DFT results

Crystal  Space group  Case  Method  Remark  Result  experimental value
MgO (halite structure)  -  (111) film clamped to the lattice of VN, space group R-3m, pseudocubic axes a ≤ b ≤ c, single domain at 0 K and fixed strain  r²SCAN+rVV10 with PBEsol's Born charges and ε∞  not checked against measurements; r2SCAN+rVV10 misses the rise in permittivity seen in real (Be,Mg)O films  mean static relative permittivity 8.57; out-of-plane ε(0) 8.61; static relative permittivity along the a axis 8.57; static permittivity ε_b 8.57; static dielectric constant along c 8.57  -
the gas-phase dissociative electron attachment e⁻ + AlMe2(OH) → AlMe(OH)⁻ + CH3  -  -  ωB97M-V//ωB97X-D3(BJ)  not checked against measurements  thermochemical onset at 0 K 2.52 eV  -
BPSG (Si28B6P4O75 model, Si:B:P = 14:3:2)  -  one HF molecule, at one cell's bottleneck, in a ring of 9 Si, 2 B, 2 P and 13 O atoms, centred 2.33 Å from the nearest atom of the undisturbed glass, closest contact H to O 1.65 Å  PBE0-D3(BJ) on r²SCAN+rVV10 geometries  not checked against measurements; the glass is a bond-switching model; for the intact gas, which may also react with the glass  percolation barrier for permeation through the glass, measured from the free gas -0.08 eV; diffusion activation energy E_D (maximum along the most favourable pathway through the glass, measured from the most stable site) 0.70 eV  -
tetragonal Al3Ta  I4/mmm  (102) slab, axes: 3.8 × 3.8 × 8.6 Å  r²SCAN+rVV10//rev-vdW-DF2  not checked against measurements  workfunction 4.3 eV  Al3Ta (phase not stated): work function = 3 eV (1500 K, approximate)
F-terminated α-Al2O3(0001) (10.2 F/nm²)  -  reaction Al* + NH3(g) → Al(NH3)* at a top Al atom (originally bonded to 3 F and 3 O), in a rebuilt form of the surface, 1.37 nm² cell  RPBE//r²SCAN+rVV10  not checked against measurements; a state may be metastable; the starting site has a lower form; the surface has many rebuilt forms, and lower ones may exist  ΔE_rxn for the ligand-uptake step -1.60 eV  -
4H-SiC  -  C vacancy, 4H polytype, charge -2, on the C site with 4 Si at 1.89 Å  r2SCAN  the vacancy's electrons may be shared out unevenly  Q_Si (Bader, single atom at r = 1.2 Å from the defect centre) 1.74 e; Q_Si (Bader, single atom at r = 1.8 Å from the defect centre) 1.67 e; mean Bader charge per atom for 2 Si atoms lying 1.9 Å from the defect center 1.64 e; mean Bader charge on the 4 C atoms in the lower-valued of 2 groups at 3.0 Å from the defect centre -2.68 e; average Bader charge of 2 C atoms 3.0 Å from the defect center (higher-valued of 2 types at that distance) -2.63 e; mean Bader charge per atom for 5 C atoms lying 3.2 Å from the defect center -2.75 e  -
clean (110)-oriented RuAl surface  -  surface Ru atom (bonded to 6 Al and 4 Ru, and to S of the adsorbate; 0.1 Å above the adsorbate-free surface's top heavy atom; one of 2 alike) beside intact adsorbed MeSH, coverage 1.00 per nm²  r²SCAN ΔSCF on r²SCAN+rVV10 geometries  its lab check passed, but had no case like this; at best metastable, as a reacted form is lower  Ru 3d5/2 binding energy shift relative to the substrate peak 0.23 eV; initial-state component of the Ru 3d5/2 binding energy shift with respect to the substrate line 0.30 eV; Ru 3d5/2 final-state shift vs. the substrate line -0.07 eV  -
Ru atom inserted into amorphous In2O3  -  charge -1, Fermi level at mid-gap, mean over cells' lowest sites  PBEsol on r²SCAN geometries  not checked against measurements; a learned potential made the glass; charge or spin leaves the guest in some cells  E_sol vs. bulk Ru 2.54 eV; dissolution energy with respect to a free Ru atom -5.23 eV  -
one Mo atom on free-standing monolayer 1T-HfS2 with one S vacancy in the upper face  -  -  HSE06+rVV10 on r²SCAN+rVV10 geometries  not checked against measurements; assumes that the spin changes freely  energy barrier for penetration through the sheet from above, measured from the landing site 2.71 eV; activation energy for passing through the sheet from below, starting from the landing site 3.18 eV  -
gas-phase reaction Co(iPr-dad)2 → Co(CH3CH(CH3)NCHCHNH)(iPr-dad) + CH3CHCH2  -  iPr-dad: 1,4-diisopropyl-1,4-diazabutadiene  r²SCAN-D4//PBE0-D3(BJ)  not checked against measurements  298 K enthalpy of reaction 87.7 kJ/mol  -
gas-phase reaction e + InO(OH) → InO⁺ + OH + 2e (dissociative ionization, cation as a weakly bound fragment complex)  -  -  B2GP-PLYP-D3(BJ)//ωB97X-D3(BJ)  not checked against measurements  thermochemical onset at 0 K 11.90 eV  -
the reaction CH3CC* → CH2CC* + H* on Si-terminated tetragonal MoSi2(112)  -  -  RPBE//rev-vdW-DF2  the surface itself rearranges  activation barrier relative to the adsorbed reactant 1.86 eV  -
isolated Ru adatom on Ta(110) with 25% Sn in the top layer  -  -  r²SCAN+rVV10  not checked against measurements; the added element's arrangement is assumed  exchange-mechanism migration barrier of the adatom at the surface 0.942 eV  -
Σ13 (320)[001] symmetric tilt grain boundary in diamond-cubic Si  -  -  r2SCAN  from thin grains and few k-points, so it can be tenths of an eV off  highest occupied eigenvalue relative to the bulk VBM 0.04 eV; lowest unoccupied state energy referenced to the bulk conduction-band minimum 0.03 eV  -
SiFBr2 + Cl⁺ + 2e⁻ channel in the electron ionization of gas-phase SiFClBr2  -  -  ωB97M-V//ωB97X-D3(BJ)  not checked against measurements  thermochemical onset at 0 K 17.73 eV  -
gaseous Te(NMe2)  -  name: (dimethylamido)tellurium  binary-encounter-Bethe (BEB) theory on Hartree-Fock orbitals with an ωB97M-V threshold  not checked against measurements; its ionization threshold is unsure  total electron-impact ionization cross section at 50 eV 12.7 Å²; total electron-impact ionization cross section at 70 eV 13.0 Å²; total electron-impact ionization cross section at 100 eV 12.3 Å²; total electron-impact ionization cross section at 200 eV 9.36 Å²; total electron-impact ionization cross section at 500 eV 5.33 Å²; total electron-impact ionization cross section at 1000 eV 3.19 Å²  -
the gas-phase reaction NiCl2(cod) → NiCl2 + cod  -  cod: 1,5-cyclooctadiene  CCSD(T)//PBE0-D3(BJ)  not checked against measurements; a ground state's spin is unsure; the program warned about an electronic state  bond dissociation enthalpy, ΔH_298 149.8 kJ/mol  -
amorphous InGaZnO4  -  O atom (neighbours Ga at 1.86 Å (which has 4 O), Zn at 1.98 Å (4 O), Zn at 2.01 Å (3 O); 3.25 Å from the defect) at an O vacancy (charge +1; the missing O was bonded to 2 Ga and 2 Zn; nearest metals Ga at 1.6 Å, Zn at 1.9 Å, Zn at 2.4 Å, Ga at 2.4 Å and Zn at 3.5 Å)  LAK on r²SCAN geometries  not checked against measurements; a learned potential made the glass; this form is never the stable one in HSE06  ¹⁷O isotropic hyperfine coupling constant -44.8 MHz; principal ¹⁷O hyperfine coupling constant of smallest magnitude -35.7 MHz; ¹⁷O hyperfine coupling A_yy (intermediate-magnitude principal value) -35.9 MHz; principal ¹⁷O HFCC (largest in magnitude) -62.8 MHz  -
a free-standing (001) film of 12 cation layers cut from monoclinic (P21/c) ZrO2  -  bare  one-shot HSE06 on r²SCAN+rVV10 orbitals and geometries  not checked against measurements; the k-mesh can miss a band edge  IP (average of both sides) 8.07 eV; average electron affinity (EA) of the top and bottom surfaces 2.98 eV; computed E_g (counting any surface states) 5.1 eV  -
non-crystalline In–Ga–Zn oxide with [In]:[Ga]:[Zn] = 1:4:1  -  Zn atom (bonded to 4 O at 1.92 to 2.28 Å), defect-free, quenched sample 1  r²SCAN with semicore states  such values missed their lab check; a learned potential made the glass  ⁶⁷Zn NQCC (C_Q) 34.7 MHz  -
cubic Mo3Al  Pm-3n  Mo vacancy  RPBE + dilute-defect thermodynamics  not checked against measurements  E_f,eff (low T, stoichiometric composition) 3.02 eV  -
gallium vacancy in the vicinity of the interface between a pseudomorphic Al0.5Ga0.5N layer and GaN(0001)  -  6.0 Å into the Al0.5Ga0.5N from interface 2, the N face, (000-1), of GaN against Al0.5Ga0.5N, at a site bonded to 4 N  TASK  one site in one model; a broken-symmetry spin state; the same calculation in HSE06 missed its lab check  effective correlation energy U (negative for negative-U behavior), charge state 0 0.84 eV  -
β-Si3N4 (0001) surface with NH2 and NH densities of 6.0 and 6.0 nm⁻², respectively  -  reaction N-H* + N-SiH3* → (N)2SiH2* + H2 (later ligand exchange; following N-H* + SiH3(NiPr2) → N-SiH3* + HNiPr2; the grafted Si is bonded to one NH of the surface), 1.50 nm² cell  r²SCAN+rVV10  -  Si-N bond length of the newly formed bond in the product 1.76 Å; H-N bond length of the newly formed bond in the product 1.01 Å  -
amorphous SiO2 surface bearing 4.1 OH per square nanometer  -  etch step (*O)3SiF + CF2(g) → (*O)2SiF-CF2-*O (CF2 inserting into the Si-O back bond), at a site with one Si that starts bonded to F at 1.56, O at 1.61, O at 1.62 and O at 1.63 Å, whose 1.61 Å bond breaks, 1.45 nm² cell  HSE06-D3(BJ)//r²SCAN+rVV10 with a CCSD(T) cluster correction  r2SCAN+rVV10 missed its lab check on barriers; one patch of a glass that a learned potential made; one site of one small amorphous model; the surface is metastable, as it has a lower form  activation energy from the adsorbed state 0.90 eV; transition state energy E_TS referenced to the free reactants 0.54 eV; reverse barrier 0.89 eV  -